Calculated properties

r²SCAN+rVV10 predicts that one H2 molecule on free-standing monolayer h-BN with a single N vacancy (the relaxed defect's two sides differ, and one is called the upper) (remark: r2SCAN+rVV10 missed its lab check on the few such cases measured; the molecule can also react with the sheet) has an adsorption energy (in its physisorption well on the upper side, negative if bound) of -0.056 eV. harmonic transition-state theory on r²SCAN+rVV10//rev-vdW-DF2 gives Si₂H₆(a) + F(a) → SiH₃SiH₂(a) + HF(a) on tetragonal MoSi₂(112) (Si-terminated) (remark: the same calculation in rev-vdW-DF2 missed its lab check on barriers; a lower path, on which other bonds change too, may exist) a log10(k_f/s⁻¹) at 200 °C, per site at unit coverages of -7.9, a log10(k_f/s⁻¹) at 300 °C, per site at unit coverages of -4.4, a log10(k_f/s⁻¹) at 400 °C, per site at unit coverages of -2.0 and a base-10 logarithm of the per-site reverse rate constant in s⁻¹ at 300 °C and unit coverages of 2.8. PBE0-D3(BJ)//ωB97X-D3(BJ) gives dissociative electron attachment to gas-phase Y(NH₂)₃ producing Y(NH₂)₂⁻ and NH₂ (remark: not checked against measurements) a thermochemical threshold at 0 K of 3.35 eV. RPBE-D3//r²SCAN+rVV10 gives B₂H₆ on the Ge(100)-(2×1):H surface, one H on every dimer atom (undissociated, 0.78 molecules/nm²) (remark: not checked against measurements) an electronic adsorption energy ΔE_ads, exothermic negative of -0.20 eV. a collision-limit estimate on CCSD(T)//PBE0-D3(BJ) gives the gas-phase reaction SnMe3(tBu) → SnMe3 + tBu (remark: not checked against measurements) a log10 of the upper-bound first-order rate constant (s⁻¹) in the high-pressure limit at 200 °C of -8.7, a log10 of the upper-bound first-order rate constant (s⁻¹) in the high-pressure limit at 300 °C of -3.6 and a log10 of the upper-bound first-order rate constant (s⁻¹) in the high-pressure limit at 400 °C of -0.1. HISS predicts that Y on Al's site next to a vacancy of Al in wurtzite AlN in P63mc (net spin 2 μB at charge +1 and 3 μB at charge 0, in a metastable form at charge 0) (remark: the same atoms are lower as another defect; a lower electronic state was found; from an extrapolated curve; such barriers missed their lab check, and real ones can be far lower) has a classical activation energy for hole capture at charge 0, from the CC diagram of 1.50 eV. DD-RSH-CAM predicts that the point defect Hf_C in 4H-SiC in P6₃mc (at the 2b Wyckoff position with 4 Si nearest neighbours, average distance 1.88 Å) (remark: spin-orbit coupling matters here, and is left out; less sure for a partly filled d or f shell) has an acceptor level (0/-) above E_v of 3.05 eV and an acceptor level (0/-) below E_c of 0.29 eV. r²SCAN+rVV10 gives the reaction N-H* + HfCp(NMe2)3 → N-Hf(C5H5)(NMe2)2* + HNMe2 (HfCp(NMe2)3 = (cyclopentadienyl)tris(dimethylamido)hafnium) at a full inhibitor layer of 1,2,4-triazole (bound by triazole + NH2* → C2H2N3* + NH3; 3.4 per nm²), less one molecule per cell, on amorphous Si₃N₄ with 4.3 NH₂ and 4.3 NH per 100 Å² of surface (A = 1.16 nm² per cell) (remark: not checked against measurements; its edge-sharing tetrahedra may be unusually reactive; one patch of a glass that a learned potential made; the slab has a lower form) a reaction energy with the products still adsorbed, referenced to the separated reactants of 0.14 eV and a reaction energy including product desorption, relative to the separated reactants of 0.06 eV. r²SCAN predicts that Ge interstitial migration in cubic Y₂O₃ in Ia-3 (path: the lowest for long-range travel, charge +4) (remark: not checked against measurements) has a migration energy barrier of 2.01 eV, an activation volume for migration (positive when the barrier increases with pressure) of -6.7 Å^3, a lowest slope of migration energy vs. tensile biaxial strain in the (001) plane among hop orientations of -71 meV/%, a highest slope of migration energy vs. tensile biaxial strain in the (001) plane among hop orientations of 156 meV/%, a lowest (signed) strain coefficient of the migration energy among orientations, under uniaxial tension along [110] of -103 meV/% and an upper limit over orientations of the slope of hopping barrier versus tensile strain, uniaxial loading along [110] of 124 meV/%. B2GP-PLYP-D3(BJ)//ωB97X-D3(BJ) gives the gas-phase dissociation MoO2Br → MoOBr + O (remark: not checked against measurements) a BDE at 0 K of 6.50 eV. r²SCAN + spin-orbit coupling + Boltzmann transport gives ZrSi2-type LuGe₂ (remark: the same calculation in r2SCAN missed its lab check) a phonon-limited electrical resistivity along a at 373 K of 28.8 micro-ohm cm, a b-axis phonon-limited resistivity at 373 K of 60.1 micro-ohm cm, a c-axis phonon-limited resistivity at 373 K of 21.3 micro-ohm cm and a phonon-limited electrical resistivity at 373 K, averaged over directions of 30.5 micro-ohm cm. r²SCAN predicts that germanium diffusion in bulk face-centered cubic aluminum (remark: this method missed its lab check) has an energy barrier for migration of the pair formed by Ge on an Al site and an Al vacancy of 0.79 eV. rev-vdW-DF2 predicts that Sc(cyclo[CCHCHCHCH])Cp2 adsorbed on Al/Sc-terminated Al3Sc(111) (remark: the surface itself rearranges) has an internal Sc-H bond length of the adsorbate of 2.27 Å. ωB97M-V/SMD//B3LYP-D4 gives the aqueous cleavage of the Si-N bond of Si(NH2)3-NHCH3 (a cluster model of SiCN) by HF2⁻ (3 further explicit waters, etchant at 1 mol/L, associative path) (remark: this method missed its lab check) an electronic energy of the pre-reaction complex with respect to the separated reactants of -65.8 kJ/mol, an electronic energy of TS1 (Si–F bond formation) relative to the isolated reactants of -52.6 kJ/mol, a ΔE_el(separated reactants → intermediate adduct) of -113.1 kJ/mol, an electronic energy of TS2 (Si-N bond cleavage) relative to the separated reactants of -81.0 kJ/mol and an electronic energy of the exit-channel complex relative to the separated-reactant asymptote of -127.9 kJ/mol. r²SCAN + a Boltzmann size-effect model predicts that LiIr in P-6m2 (averaged over orientations, single crystal with fully diffuse surfaces) (remark: not checked against measurements; its bulk resistivity comes from a calculation that missed its lab check) has a film resistivity ρ at t = 5 nm, T = 295 K of 919 micro-ohm cm, a film resistivity ρ at t = 10 nm, T = 295 K of 667 micro-ohm cm, a film resistivity ρ at t = 20 nm, T = 295 K of 534 micro-ohm cm and a film resistivity ρ at t = 50 nm, T = 295 K of 458 micro-ohm cm. r²SCAN+rVV10 predicts that HfCl4 adsorbed on a full inhibitor layer of (dimethylamino)trimethylsilane (bound by SiMe3(NMe2) + H* → SiC3H9* + C2H7N; 3.4 per nm²) on amorphous InGaZnO₄ with 6.9 OH/nm² (A = 1.16 nm² per cell) (remark: not checked against measurements; one patch of a glass that a learned potential made; the slab has a lower form) has a molecular E_ads, negative for exothermic adsorption of -0.38 eV. B2GP-PLYP-D3(BJ)//ωB97X-D3(BJ) predicts that gaseous Sc(MeCp)3 (name: tris(methylcyclopentadienyl)scandium) (remark: not checked against measurements) has a vertical ionization potential of 6.54 eV, an AIE of 6.41 eV, a vertical EA of 0.08 eV, an AEA of 0.34 eV and an E(neutral) − E(anion) at the anion's equilibrium geometry of 0.37 eV. binary-encounter-Bethe (BEB) theory on Hartree-Fock orbitals with an ωB97M-V threshold gives gaseous WF4Cl2 (name: dichlorotetrafluorotungsten) (remark: not checked against measurements; Hartree-Fock's electronic state may differ from DFT's) a total cross section for ionization by electron impact at 15 eV of 0.583 Å², a total cross section for ionization by electron impact at 20 eV of 2.39 Å², a total cross section for ionization by electron impact at 30 eV of 6.35 Å², a total cross section for ionization by electron impact at 50 eV of 10.4 Å², a total cross section for ionization by electron impact at 70 eV of 11.8 Å² and a total cross section for ionization by electron impact at 100 eV of 12.3 Å². r²SCAN + Boltzmann transport with a constant mean free path predicts that C14 Os₂Sc (r²SCAN geometry) (remark: this method missed its lab check; so anisotropic that a polycrystal's value can lie far from the mean) has an apparent carrier density 1/(e·abs(⟨R_H⟩)) at 295 K of 5.49 ×10²² cm⁻³ and a Hall mobility at 295 K normalized to a 1 nm mean free path of 1.06 cm² V⁻¹ s⁻¹. r²SCAN gives a single H substituting for one O in amorphous In–Ga oxide of composition In:Ga = 2:1 (q = 0, H–Ga = 1.61 Å, H–In = 2.07 Å, nearest O at 2.46 Å from H) (remark: a learned potential made the glass) a Bader net charge on hydrogen of -0.41 e. rev-vdW-DF2 predicts that the transition state for diffusion of F into the stepped Mo(321) surface (1.8 fluorine atoms nm⁻², on the path linking the energetically preferred shallow (≤ 2.15 Å) and deeper (2.15–4.3 Å) subsurface positions) has a largest shift in a host atom's position of 0.65 Å and an energy cost of distorting the host lattice of 2.40 eV. HSE06-D3(BJ)//r²SCAN+rVV10 predicts that the etch step (*Si)SiCl3 + HCl(g) → *SiH + SiCl4(g) (HCl breaking the last Si-Si back bond; once the site has reacted with 2 Cl2; Ge in place of one of the site's Si neighbours) on Si(100)-(2×1):Cl with one Cl on each dimer atom (surface area of 1.18 nm² per cell) (remark: r2SCAN+rVV10 missed its lab check on barriers; a barrierless path may exist; a higher saddle may lie on the way; a lower path may exist; includes the strain of a crowded layer; other bonds change too; the saddle covers only a later part of the step; the saddle covers only part of the step) has an E_a,rev (from the adsorbed products) of 3.21 eV. r²SCAN+rVV10 gives rutile TiO2 with 1 La for Ti and 1 Sb for Ti in 8 formula units (lowest arrangement found, stress-free, space group C2) (remark: not checked against measurements; the rutile cell is partly reconstructed; functionals give different forms of the rutile cell) a proportion of the valence band edge derived from oxygen states of 0.98, a fraction of Ti character at the bottom of the conduction band of 0.92 and a fraction of O character at the bottom of the conduction band of 0.06. rev-vdW-DF2 predicts that the reaction Al(CH3)(Cp)* → Al(CH3)* + (Cp)* on Al-terminated RuAl(100) (remark: this method missed its lab check) has a barrier height from the adsorbed reactant to the transition state of 0.56 eV. r²SCAN-D4/SMD//B3LYP-D4 predicts that H₂O + SiF₃(OB(OH)₂) → B(OH)₃ + SiF₃(OH) (in water) (purely implicit solvation in pure water, undissociated molecules at 1 M) (remark: checked against only a few measurements) has a free-energy change ΔG from reactants to products at 25 °C of -15.1 kJ/mol. r²SCAN+rVV10 predicts that the P21/c phase of ZrO₂ (in-plane cell vectors of the polar phase's (001) plane scaled by 0% biaxial strain, own orientation of lowest energy) has a Zr effective coordination number of 6.7, an average bond length l_av of Zr of 2.141 Å, an O effective coordination number of 3.4 and an average bond length l_av of O of 2.141 Å. a collision-limit estimate on r²SCAN-D4//PBE0-D3(BJ) predicts that the gas-phase reaction [Mo(OEt)4]2 → 2 Mo(OEt)4 (remark: not checked against measurements; a ground state's spin is unsure) has a log10 of the upper-bound first-order rate constant (s⁻¹) in the high-pressure limit at 200 °C of 1.5, a log10 of the upper-bound first-order rate constant (s⁻¹) in the high-pressure limit at 300 °C of 5.0 and a log10 of the upper-bound first-order rate constant (s⁻¹) in the high-pressure limit at 400 °C of 7.5. rev-vdW-DF2 predicts that BN(C(CH₃)(NCH₃))(CH₃)(ad) on the ruthenium (0001) crystal face has a shortest interfacial B–Ru bond, adsorbate B to surface Ru of 2.06 Å, a shortest interfacial N–Ru bond, adsorbate N to surface Ru of 2.13 Å, an internal B-N bond length of the adsorbate of 1.46 Å, a length of the longest N-C bond within the adsorbed species of 1.46 Å and an intramolecular C–C bond length of the adsorbed species of 1.50 Å. r²SCAN gives the point defect Ag_Ga in β-Ga₂O₃ in C2/m (ground-state structure at each charge state q) (remark: not checked against measurements) an acceptor level (0/-) above E_v of 1.74 eV, a pressure coefficient of ε(0/-1) − E_V of 19 meV/GPa and a pressure coefficient of the energy separation from the (0/-1) level up to the CBM of 26 meV/GPa. r²SCAN-D4//ωB97X-D3(BJ) predicts that dissociative electron capture by gaseous NOI to form atomic oxygen and NI⁻ (a loose cluster of fragments) (remark: not checked against measurements) has a thermochemical threshold at 0 K of 4.22 eV. r²SCAN-D4//ωB97X-D3(BJ) predicts that the gas-phase dissociative ionization e⁻ + Ti(CF3)(OMe)3 → Ti(OMe)3 + CF3⁺ + 2 e⁻ (remark: not checked against measurements) has a thermochemical threshold at 0 K of 11.78 eV. r²SCAN+rVV10 predicts that tetragonal P42/nmc ZrO₂ with Ba substituting 3.12% of the cation sites and charge-compensating vacancies on 1.56% of the O sites (ε_xx = ε_yy = -3% referred to the polar phase's (001) plane, this phase's own lowest-energy orientation, one SQS realization, Zr₃₁BaO₆₃) has a Ba effective coordination number of 7.3, an average bond length l_av of Ba of 2.560 Å, a Zr effective coordination number of 6.4, an average bond length l_av of Zr of 2.130 Å, an O effective coordination number of 3.2 and an average bond length l_av of O of 2.132 Å.